Computed values

Calculations on Al4 Cu3 Pt5 Ru2 (Amm2) with rMS-RPBEl yield a density of states within about 0.4 eV of the Fermi energy of 0.644 states/eV per atom.